Simulation summary

perovskite SrHfO3 with 1 In for Hf and 1 F for O in 8 formula units, lowest arrangement found, stress-free, space group P1, pseudocubic axes a ≤ b ≤ c by DFT (LDA) (remark: not checked against measurements; includes local shifts around the defects) -> mean polar displacement of Hf along a 0.001 Å, mean polar displacement of Hf along b 0.005 Å, mean polar displacement of Hf along c 0.016 Å, ionic polarization from formal charges 1.4 μC/cm²